Simulation summary

| Compound | Space group | System | Method | Remark | Result |
|---|---|---|---|---|---|
| TiCu2Al | Fm-3m | -1.5% uniaxial strain along [110] | AM05 | - | density of states within about 0.2 eV of the Fermi energy 0.423 states/eV per atom; mean Fermi velocity ⟨vF⟩ 4.930 10⁵ m/s; strain energy 1.429 meV/atom; σ (uniaxial, tension positive) -2.387 GPa |
| Zr₂AuAl₃ | R3̄m, rhombohedral | - | r2SCAN+SOC | - | density of states within about 0.2 eV of the Fermi energy 0.656 states/eV per atom |
| TaPt | Cmcm | -1.5% biaxial strain in the (010) plane | HSE06 | - | density of states within about 0.2 eV of the Fermi energy 0.559 states/eV per atom; mean Fermi velocity ⟨vF⟩ 4.413 10⁵ m/s; strain energy 11.34 meV/atom; mean in-plane stress σ∥ (positive = tensile) -6.760 GPa |
| Ba₂ZnIn | Fm3̄m, cubic | - | SCAN+rVV10 | - | density of states within about 0.2 eV of the Fermi energy 0.758 states/eV per atom; mean Fermi velocity ⟨vF⟩ 4.823 10⁵ m/s |
| Hf4ZnGeC2 | P-6m2 | - | LDA | doubtful: the average over energy may be far from the value at the Fermi level itself, and can even change the other way | density of states within about 0.2 eV of the Fermi energy 0.470 states/eV per atom |
| PtPb2 | Fm-3m | on the lattice of PtIn2 | SCAN | - | density of states within about 0.2 eV of the Fermi energy 0.338 states/eV per atom; mean Fermi velocity ⟨vF⟩ 9.904 10⁵ m/s |
| CaHfPt2Sn | I-4m2 | on the lattice of CaTiPt2Sn | vdW-DF3-opt2 | - | density of states within about 0.2 eV of the Fermi energy 0.571 states/eV per atom |
| Ni3Ag3O4 | R-3m | - | GGA-PBEsol | - | density of states within about 0.2 eV of the Fermi energy 0.618 states/eV per atom; spin polarization near the Fermi level 12.77 %; highest spin moment of any atom 0.262 Bohr magnetons |
| WMoRhAg | Pmmm, orthorhombic | - | LDA | - | density of states within about 0.2 eV of the Fermi energy 0.903 states/eV per atom; mean Fermi velocity ⟨vF⟩ 3.589 10⁵ m/s |
| Ba2Ga3Si | P-6m2 | - | AM05 | - | density of states within about 0.2 eV of the Fermi energy 0.640 states/eV per atom |
| Ta₃Nb₅Pt₂ | Amm2, orthorhombic | +1.2% shear strain between [010] and [100] | r²SCAN | - | density of states within about 0.2 eV of the Fermi energy 1.045 states/eV per atom; strain energy 0.433 meV/atom; τ 0.671 GPa |
| Zr2TaSiC4 | P3m1 | - | SCAN | - | density of states within about 0.2 eV of the Fermi energy 0.385 states/eV per atom |
| TaNb₃Mo₄ | Pmmm, orthorhombic | - | WC | - | density of states within about 0.2 eV of the Fermi energy 0.609 states/eV per atom |
| Zr2AuGa | Pmm2 | - | r2SCAN+rVV10 | - | density of states within about 0.2 eV of the Fermi energy 0.632 states/eV per atom; mean Fermi velocity ⟨vF⟩ 3.525 10⁵ m/s |
| V₂MoRu | P4/mmm, tetragonal | on the lattice of Nb2MoRu | vdW-DF2 | - | density of states within about 0.2 eV of the Fermi energy 0.794 states/eV per atom; mean Fermi velocity ⟨vF⟩ 3.145 10⁵ m/s |
| FeNi₂MgN | P4/mmm, tetragonal | - | LAK | - | density of states within about 0.2 eV of the Fermi energy 0.409 states/eV per atom; spin polarization near the Fermi level -37.85 %; highest spin moment of any atom 2.761 Bohr magnetons |
| Sc2NS | R3m | - | HSE06 | - | density of states within about 0.2 eV of the Fermi energy 0.366 states/eV per atom; mean Fermi velocity ⟨vF⟩ 4.293 10⁵ m/s |
| NbV₂Al₃ | C2/m, monoclinic | - | HSE06 | - | density of states within about 0.2 eV of the Fermi energy 0.441 states/eV per atom |
| ZrAu₂Al | Fm3̄m, cubic | - | AM05 | - | density of states within about 0.2 eV of the Fermi energy 0.342 states/eV per atom; mean Fermi velocity ⟨vF⟩ 7.044 10⁵ m/s |
| PtPd₂ | Cmcm, orthorhombic | -3% uniaxial strain along [001] | r2SCAN-L | - | density of states within about 0.2 eV of the Fermi energy 1.949 states/eV per atom; strain energy 2.316 meV/atom; σ (uniaxial, tension positive) -1.727 GPa |
| Ga2SbBi | I-42d | - | TASK | - | density of states within about 0.2 eV of the Fermi energy 0.007 states/eV per atom |
| LaPtNiSi | R3m, rhombohedral | on the lattice of LaPtNiAl | r2SCAN+rVV10 | - | density of states within about 0.2 eV of the Fermi energy 0.446 states/eV per atom; mean Fermi velocity ⟨vF⟩ 6.058 10⁵ m/s |
| Zr₃Ta₂AlC₂ | P3m1, trigonal | - | GGA-PBEsol | - | density of states within about 0.2 eV of the Fermi energy 0.641 states/eV per atom |
| TiMoCN | P4mm, tetragonal | on the lattice of TiNbCN | LDA | - | density of states within about 0.2 eV of the Fermi energy 0.601 states/eV per atom |
| CaPtCuSi₂ | I4̄m2, tetragonal | - | GGA-PBEsol | - | density of states within about 0.2 eV of the Fermi energy 0.448 states/eV per atom; Hill shear modulus 51.91 GPa; E_VRH 135.9 GPa; single-crystal elastic constant C11 187.2 GPa; single-crystal elastic constant C12 58.81 GPa; single-crystal elastic constant C13 95.20 GPa |
| Ni₂SnSb | P6̄m2, hexagonal | +2.4% biaxial strain in the (0001) plane, other dimensions held | GGA-PBEsol | - | density of states within about 0.2 eV of the Fermi energy 0.520 states/eV per atom; mean Fermi velocity ⟨vF⟩ 6.342 10⁵ m/s; direction-averaged Drude plasma frequency 6.099 eV; Drude ħω_p (ab-plane component) 6.763 eV; c-axis unscreened plasma energy 4.487 eV; bulk resistivity × MFP, directional mean 9.885 10⁻¹⁶ Ω m² |
| LaPtP | I4₁md, tetragonal | - | GGA-PBEsol | - | density of states within about 0.2 eV of the Fermi energy 0.470 states/eV per atom; Hill shear modulus 50.06 GPa; E_VRH 133.2 GPa; single-crystal elastic constant C11 191.0 GPa; single-crystal elastic constant C12 84.38 GPa; single-crystal elastic constant C13 102.6 GPa |
| GaMg₂Ge | R3m, rhombohedral | - | HSE06 | - | density of states within about 0.2 eV of the Fermi energy 0.328 states/eV per atom; mean Fermi velocity ⟨vF⟩ 9.257 10⁵ m/s |
| La₃YO | Pm3̄m, cubic | at 1.5 GPa | GGA-PBEsol | - | density of states within about 0.2 eV of the Fermi energy 0.828 states/eV per atom |
| CrB-type niobium monoboride | - | +4.5% shear strain between [001] and [010] | r²SCAN | - | density of states within about 0.2 eV of the Fermi energy 0.229 states/eV per atom; mean Fermi velocity ⟨vF⟩ 6.124 10⁵ m/s; strain energy 14.46 meV/atom; τ 8.947 GPa |
| BaAg₂Si₂ | I4/mmm, tetragonal | on the lattice of BaAg2Ge2 | GGA-PBEsol | - | density of states within about 0.2 eV of the Fermi energy 0.373 states/eV per atom |
| Mn2FeNi | Pmm2 | at 4 GPa | WC | - | density of states within about 0.2 eV of the Fermi energy 1.138 states/eV per atom; mean Fermi velocity ⟨vF⟩ 2.225 10⁵ m/s |